Computed values

In3BP4 (P-43m) by PBEsol => G$_{Hill}$ 40.99 GPa, Hill-averaged Young's modulus 105.4 GPa, Γ-point frequency of the computational cell's topmost phonon branch 543.0 cm⁻¹, mixing enthalpy with respect to F$\bar{4}$3m InP and F$\bar{4}$3m BP 201.8 meV atom⁻¹, VRH Poisson's ratio 0.286, hardness (Vickers, empirical estimate) 6.189 GPa
Ti$_{3}$HfCN$_{3}$ (#99) by SevenNet-l3i5 (machine-learned potential) => G$_{Hill}$ 149.4 GPa, Hill-averaged Young's modulus 379.7 GPa, C$_{11}$ 479.8 GPa, C$_{12}$ 200.9 GPa, C$_{13}$ 163.2 GPa, C$_{33}$ 470.5 GPa
B1 rubidium fluoride by PBEsol => G$_{Hill}$ 14.45 GPa, Hill-averaged Young's modulus 37.17 GPa, C$_{11}$ 59.73 GPa, C$_{12}$ 13.64 GPa, C$_{44}$ 10.47 GPa, Γ-point frequency of the computational cell's topmost phonon branch 169.5 cm⁻¹ [experiment: shear modulus = 12.84 GPa (NaCl structure, polycrystal, 298 K, Voigt-Reuss-Hill average of single-crystal constants, from single-crystal elastic constants), Young's modulus = 33.35 GPa (NaCl structure, polycrystal, 298 K, Voigt-Reuss-Hill average of single-crystal constants, from single-crystal elastic constants), C11 = 55.3 GPa (295 K), C12 = 14.49 GPa (NaCl type, single crystal, 300 K, adiabatic), C44 = 9.1 GPa (rock salt, single crystal)]
ordered MoAs$_{0.5}$P$_{0.5}$ (#187) by PET-MAD-S 1.6 (machine-learned potential) => G$_{Hill}$ 133.4 GPa, Hill-averaged Young's modulus 321.6 GPa, C$_{11}$ 313.0 GPa, C$_{12}$ 73.76 GPa, C$_{13}$ 112.4 GPa, C$_{33}$ 448.9 GPa